{"compound": "Pd3Pt6Ag", "space_group": "P-3m1", "method": "r2SCAN meta-GGA", "average volume per atom [Å³ per atom]": 15.3}
{"compound": "FeO4Se", "space_group": "Pnma, No. 62", "method": "r2SCAN+U", "average volume per atom [Å³ per atom]": 13.0}
{"compound": "Cu2Sb2Sr", "space_group": "C2/m, No. 12", "method": "r2SCAN meta-GGA", "average imaginary part of the interband relative permittivity (800–2500 nm)": 20}
{"compound": "BiLa3O7", "space_group": "Cmcm, No. 63", "method": "r2SCAN meta-GGA", "r2SCAN band gap without spin-orbit coupling [eV]": 1.83}
{"compound": "AlCu3Sc2", "space_group": "P6_3/mmc, No. 194", "method": "r2SCAN meta-GGA", "Sc 3d contribution to N(EF) in states per eV per Sc atom": 0.96, "Cu 3d contribution to N(EF) in states per eV per Cu atom": 0.11, "Al 3p contribution to N(EF) in states per eV per Al atom": 0.46}
{"compound": "Cs2AlF5", "space_group": "Pmn21", "method": "r2SCAN shifted to the HSE06 gap", "photon energy at which the direct absorption coefficient reaches 1 μm⁻¹ [eV]": 8.59, "computed absorption threshold measured from the band-gap energy [eV]": 0.51, "photon energy at which the direct absorption coefficient reaches 10 μm⁻¹ [eV]": 9.99, "optical absorption coefficient for vertical transitions at a wavelength of 589 nm [per μm]": 0.00, "ideal PCE at 0.5 μm absorber thickness (direct transitions only) [%]": 0.0}
{"compound": "NSc3Zn", "space_group": "Cmmm, No. 65", "method": "r2SCAN meta-GGA", "principal EFG component Vzz at the Zn site [×10²¹ V/m²]": 3.45, "η of the EFG at Zn": 0.29, "absolute value of eQV_zz/h at the zinc nucleus [MHz]": 10.2, "highest nuclear quadrupole resonance frequency of zinc [MHz]": 3.00, "principal EFG component Vzz at the N site [×10²¹ V/m²]": -0.26, "η of the EFG at N": 0.44}
{"compound": "MnTi4", "space_group": "I4/m, No. 87", "method": "r2SCAN meta-GGA", "DOS at EF [per eV per atom]": 1.07}
{"compound": "Cl4Si", "space_group": "P2_1/c, No. 14", "method": "r2SCAN+rVV10", "average net Bader charge per Si atom [e]": 3.01, "average net Bader charge per Cl atom [e]": -0.75}
{"compound": "InPd3Pt4", "space_group": "C2/m, No. 12", "method": "r2SCAN meta-GGA", "bandwidth of hyperbolic dispersion [eV]": 0.00, "average imaginary part of the interband relative permittivity (800–2500 nm)": 56}
{"compound": "GeIn3Pd12", "space_group": "P4/mmm, No. 123", "method": "r2SCAN meta-GGA", "4s orbital population per Ge atom (occupied states)": 1.5, "Ge 4s-band center vs. EF (occupied states) [eV]": -8.42, "4p orbital population per Ge atom (occupied states)": 2.4, "Ge 4p-band center vs. EF (occupied states) [eV]": -4.36}
{"compound": "TlP2IO8", "space_group": "C2/m", "method": "r2SCAN meta-GGA", "principal EFG component Vzz at the Tl site [×10²¹ V/m²]": -6.60, "η of the EFG at Tl": 0.25, "principal EFG component Vzz at the P site [×10²¹ V/m²]": -5.38, "η of the EFG at P": 0.11, "principal EFG component Vzz at the I site [×10²¹ V/m²]": -14.6, "η of the EFG at I": 0.13}